First-principles data

With r²SCAN, we obtain for an Bi-atom interstitial in amorphous SiCN:H film material with hydrogen concentration of 39 at.% (defect charge 0, ensemble average over cells) (remark: the glass is a bond-switching model; charge or spin leaves the guest in some cells; an electronic state is unsure) a q_Bader(Bi) at the migration saddle of 0.19 e, a total spin moment at the transition state (TS) of the hop of 1.5 μB, a d_NN(Bi) at the migration transition state of 2.33 Å and a distortion energy of the amorphous matrix at the saddle point for migration of 1.13 eV. With r2SCAN+rVV10, we obtain for one Bi atom on free-standing monolayer 1T-PtSe2 with one Se vacancy in the upper face (where it lands from above) a q_Bader(Bi) of 0.74 e, a μ_Bi (Hirshfeld) of 0.14 μB, a net magnetic moment (spin) of 1 μB and a shortest Bi-Pt distance of 2.69 Å.